{"formula": "a-Hf2Si2O5N2", "case": "reaction Hf-O + H2 → Hf-H + H-O of one molecule with one Hf-O bond, at one 2.11 Å bond picked as typical, with the attacked Hf bonded to 4 O and 2 N, and the leaving O to 1 Si and 2 Hf at angles of 97° and 100° to the bond, before the molecule comes", "xc": "r2SCAN+rVV10", "remark": "a learned potential made the glass", "net charge on the attacked Hf by Bader partitioning [e]": 2.53, "q_Bader(leaving O) [e]": -1.47}